Calculated properties

With r2SCAN+U fit to orders, Monte Carlo, we obtain for FeCrO<sub>5</sub>P [No. 15] (transition: Néel) a T_N from exchange constants fitted to spin-configuration energies of 85 K.